{"formula": "CoPt₂Ni₂ intermetallic", "sg": "R3m", "case": "(112̄0)-oriented surface, slab thickness = 6.6 Å", "xc": "PBEsol", "density of states within about 0.2 eV of the Fermi level [states/eV per atom]": 1.482, "spin polarisation near the Fermi level [%]": -53.67, "largest spin moment on one atom [μB]": 2.017}